DFT results

Compound & Symmetry & Theory & Remark & Electron band mass [m_0] \\
\hline
Al2S2Se & I41md & DFT-PBEsol & - & 0.35 \\
scandium gold oxide ScAuO₂ & R-3m & OFR2 & - & 0.61 \\
KLi₂PS₄ & I-42m & DFT-HSE06 & - & 0.60 \\
HfZrN₂O & I4mm & HLE17 & doubtful & 0.41 \\
yttrium gallium nitride YGaN₂ & R3m & r2SCAN+SOC & - & 0.20 \\
Ca₃S₂Se & P-3m1 & DFT-PBEsol & - & 0.39 \\
CdZn₃S₂Se₂ & Amm2 & OFR2 & - & 0.13 \\
Cs₄KNaAt₆ & C2/m & DFT-r2SCAN & - & 0.29 \\
Be3Mg5S6Se2 & P3m1 & DFT-PBEsol & doubtful & 0.32 \\
K₅RbTe₂F₂ & I4/mmm & TASK & - & 0.46 \\
GaPO2S2 & P1 & DFT-PBEsol & - & 0.93 \\
gold copper indium telluride AuCuIn₂Te₄ & I-4 & DFT-HSE06 & - & 0.05 \\
ordered Ba₀.₂Sr₀.₈O & C2/m & DFT (LDA) & doubtful & 0.49 \\
gold gallium sulfide AuGaS₂ & I-42d & MVS & - & 0.16 \\
RaSrSeTe & R3m & DFT-HSE06 & - & 0.39 \\
calcium magnesium palladium oxide CaMgPd₂O₆ & Amm2 & DFT (LDA) & - & 0.96 \\
ordered InSe₀.₅S₀.₅ & R3m & r2SCAN+rVV10 & - & 0.14 \\
Mg2Pb2SnS5 & R3m & DFT-PBEsol & doubtful: the gap is so narrow that the bands may be inverted & 0.29 \\
Na₂Ca₂SbBi & P4mm & SCAN & - & 0.45 \\
ordered Bi₂Se₀.₅Te₂.₅ & C2/m & r2SCAN+D4 & - & 0.12 \\
Al5P4As & I-4 & DFT-r2SCAN & doubtful & 0.32 \\
Sr2Sb2O2S3 & C2/m & TASK & - & 0.43 \\
RbAgSnCl6 & P312 & DFT (LDA) & - & 0.82 \\
Ag₂ZnSiSe₄ & Pmn2₁ & mBEEF & - & 0.15 \\